r2SCAN meta-GGA gives Li6MgHfO6 in R3 a formation energy per atom of -2.5 eV atom⁻¹.

HSE06 hybrid DFT gives NaGa5S8 in P-4 a calculated band gap of 2.7 eV.

r2SCAN meta-GGA gives the (0001) facet of Co3Si in P6_3/mmc a specific surface energy of 1.7 J m⁻².

r2SCAN meta-GGA gives YInS3 in Pnma a formation energy per atom of -1.5 eV atom⁻¹.

r2SCAN meta-GGA predicts that Rb4Hf4SnO12 in P-3m1 has a net spin moment of 0.0 Bohr magnetons per atom.

r2SCAN meta-GGA gives SrRu2Ge2 in I4/mmm a formation energy per atom of -0.5 eV atom⁻¹.

r2SCAN meta-GGA gives Fe2VAl in R3m a ρ of 6.95 g/cm^3, an energy relative to competing phases of 18 meV/atom and a cohesive energy E_c of 4.64 eV atom⁻¹.

r2SCAN meta-GGA predicts that the (103) facet of CuZn2GaTe4 in I-4 has a specific surface energy of 0.4 J m⁻².

r2SCAN meta-GGA gives Cr5S8 in C2/m (remark: the magnetic order is undecided) a net spin moment of 1.1 Bohr magnetons per atom.

r2SCAN meta-GGA gives CsGaTiGeO6 in C2 a rigidity modulus of 12 GPa and a modulus of elasticity of 27 GPa.

r2SCAN meta-GGA gives LaAgO3 in Pbcm a net spin moment of 0.0 Bohr magnetons per atom.

r2SCAN meta-GGA gives ZrPd3 in P6_3/mmc a formation energy per atom of -0.8 eV atom⁻¹.

DFT (PBEsol) predicts that rock-salt scandium(III) nitride in Fm-3m has an area-weighted mean surface energy from the Wulff construction of 1.35 J m⁻², a surface area fraction of the dominant form on the equilibrium crystal shape of 100 %, a Wulff shape flatness of 1, an elongation of the equilibrium crystal shape of 1, a Wadell sphericity of the Wulff polyhedron of 0.81 and a formation energy at a particle size of 5 nm of -1.934 eV atom⁻¹.

r2SCAN+U predicts that CaMnHfO4 in Pmc2_1 has a volume of 12 Å³/atom.

r2SCAN meta-GGA predicts that double perovskite Ba2InSbO6 has a net spin moment of 0.0 Bohr magnetons per atom.

r2SCAN+rVV10 gives the (010) facet of LaI2Cl in Cmcm a specific surface energy of 0.1 J m⁻².